Calculated properties

At the PBEsol on rescaled r2SCAN geometries level, cleavage through a sheet of interstitial H in the (111) plane of CoSi₂ (cobalt disilicide) (Fm-3m, #225) (fluorite-type structure, 2.05 H per nm² or 1 per 4 primitive cells of the plane, neutral cell, cut between atomic planes 1.53 Å apart, with Si outermost on both sides) (remark: not checked against measurements) shows a change in relaxed work of separation per H atom (bulk-to-surface segregation energy, negative if embrittling) of -1.20 eV, a change in relaxed work of separation ΔW_sep/W_sep,0 relative to the pure crystal of -11.5 % and a relaxed cleavage energy (sum over both faces) of 3.03 J m-2.

At the r2SCAN+rVV10 on r2SCAN geometries level, cleavage through a sheet of interstitial H in the (01-12) plane of Al2O3 (R-3c) (corundum-type structure, 2.05 H per nm² or 1 per 2 primitive cells of the plane, neutral cell, cut between atomic planes 1.35 Å apart, with O outermost on both sides) (remark: not checked against measurements; may depend on the slab's thickness) shows a change in relaxed work of separation per H atom (bulk-to-surface segregation energy, negative if embrittling) of -2.08 eV, a change in relaxed work of separation ΔW_sep/W_sep,0 relative to the pure crystal of -15.6 % and a relaxed cleavage energy (sum over both faces) of 3.71 J m-2.